We ran rev-vdW-DF2//r2SCAN+rVV10 on the reaction [C4H9S]* + CoCp2 → C5H5* + [C4H9S]Co(C5H5) (CoCp2 = bis(cyclopentadienyl)cobalt) at a full inhibitor layer of butanethiol (bound by BuSH → C4H9S* + ½ H2; 6.1 per nm²), less one molecule per cell, on bare Cu(111) (1.48 nm² cell) (remark: not checked against measurements; a lower path may exist; an inhibitor lifts off the surface, over an unknown barrier; an unconfirmed saddle) and found that its E_TS relative to the separated reactants is 2.38 eV and its surface reaction barrier starting from the adsorbed state is 2.77 eV.

We ran ωB97M(2)//PBE0-D3(BJ) on the gas-phase reaction SiH3(NEtMe) → SiH3 + NEtMe (remark: not checked against measurements) and found that its BDE_298 is 377.7 kJ mol⁻¹.

When a free-standing (011) slab of monoclinic (P21/c) ZrO2 with 8 cation layers (relaxed in-plane lattice parameters, as-cut surface areas, clean surfaces) is calculated with r2SCAN+rVV10 (remark: not checked against measurements), the surface energy γ (mean of both faces) is 1.78 J/m², the excess energy over the monoclinic bulk crystal (space group P21/c) is 526.1 meV per cation and the absolute vacuum-level difference between the two surfaces is 0.00 eV.

We ran scalar-relativistic r2SCAN on a free pair of neutral scandium and technetium atoms (lowest-energy state found, classical scattering from the repulsive branch, as a function of c.m. collision energy) (remark: not checked against measurements) and found that its σ_m at 100 eV is 3.65 Å², its σ_m at 300 eV is 2.37 Å², its σ_m at 1000 eV is 1.32 Å² and its σ_m at 3000 eV is 0.661 Å².

When C_i in fluorite calcium difluoride is calculated with HSE06 (remark: a lower state may be missing; this method missed its lab check on levels), the zero-phonon line for hole capture in charge state 0 is 4.81 eV, the Franck-Condon shift d_FC for capture of a hole by a center of charge 0 is 3.14 eV, the emission maximum assuming radiative hole capture by a center of charge 0 is 1.67 eV and the emission FWHM at 300 K for hole capture in charge state 0 is 1.10 eV.

We ran ωB97M-V//ωB97X-D3(BJ) on the gas-phase dissociation NbO(OMe)2⁺ → NbO(OMe)⁺ + OCH3 (remark: not checked against measurements) and found that its E_diss at 0 K is 4.66 eV.

We ran r2SCAN+rVV10 on the reaction NH2* + H* → NH3(g) (recombinative desorption) at two neighbouring top atoms (Al-NH2 and Ga-H) on otherwise hydrogen-covered GaN(0001) surface (75% H coverage of the top-layer atoms, lateral cell area 1.05 nm²) and found that its d(N–H) at the TS (bond formed) is 1.42 Å, its d(Ga–H) at the TS (bond cleaved) is 1.82 Å, its d(Al–N) at the TS (bond cleaved) is 1.89 Å and its lower bound on ν_imag at the transition state is 1184 cm^-1.

We ran TASK on r2SCAN geometries on Bi-doped Si (Fd-3m, 3.12 at.% substitutional Bi, 1.5×10²¹ cm⁻³) (regularly spaced neutral dopants, constrained to the pristine r2SCAN cell, no SO coupling) (remark: not checked against measurements) and found that its penetration of the Fermi level into the conduction band is 0.429 eV.

We ran transition-state theory on HSE06-D3(BJ)//r2SCAN+rVV10 on the etch step H2O2(g) → H2O (near the surface, with no covalent bond to it) + O (on its neighbour Ge and the site's own Si), with the surface's Ge-Si parted (the first reaction of H2O2 near the Si-Ge dimer bond of (*Ge)2(*GeH)SiH) on 2×1-reconstructed Si0.5Ge0.5(100) surface, one H per dimer atom (1.22 nm² cell, Si site starting with one 1.49 Å bond to H and 2.38, 2.39 and 2.44 Å bonds to Ge) (remark: r2SCAN+rVV10 missed its lab check on barriers; another bond may react more easily; one random arrangement of the alloy) and found that its log10 of the rate per empty site in s⁻¹ for gas-phase reactant at 1 Torr crossing the barrier at 25 °C is -12.3, its log10 of the rate per empty site in s⁻¹ for gas-phase reactant at 1 Torr crossing the barrier at 250 °C is -5.9, its log10 of the rate per empty site in s⁻¹ for gas-phase reactant at 1 Torr crossing the barrier at 600 °C is -2.3, its log10 of the surface reaction rate constant in s⁻¹ at 25 °C, from the adsorbed state is -5.5 and its log10 of the surface reaction rate constant in s⁻¹ at 250 °C, from the adsorbed state is 2.0.

We ran LAK ΔSCF on r2SCAN geometries on an O atom (neighbours Zn at 2.01 Å (which has 4 O), Zn at 2.06 Å (4 O), In at 2.21 Å (5 O), In at 2.22 Å (5 O)) in a-InGaZnO4 cooled at a rate of 270 × 10¹² K/s (quenched structure 8, no defects) (remark: not checked against measurements; a learned potential made the glass) and found that its O 1s core-level binding energy shift relative to the O average in the defect-free film is 0.31 eV.

When a top Zr atom (originally bonded to 6 F) carrying 1 Cl (the surface has 1 F fewer) on amorphous ZrF4 (1.39 nm² cell) is calculated with r2SCAN+rVV10 (remark: one site of one small amorphous model), the net Bader charge on the Zr atom is 2.79 e, the outward relaxation of the Zr atom is 0.00 Å, the minimum bond length of the Zr atom to the surface is 2.02 Å and the number of remaining Zr–surface bonds is 5.

We ran transition-state theory on optB88-vdW//r2SCAN+rVV10 on tricarbonyl(trimethylenemethane)ruthenium adsorbed on a full inhibitor layer of C6H6 (bound by C6H6 → C6H6*; 2.5 per nm²) on clean ruthenium (0001) surface (1.57 nm² surface unit cell, gas-phase pressure of 10 Pa) (remark: not checked against measurements; with estimated vibrations) and found that its base-10 logarithm of the equilibrium fractional coverage of the intact adsorbate at 250 °C, without reactions is -8.5.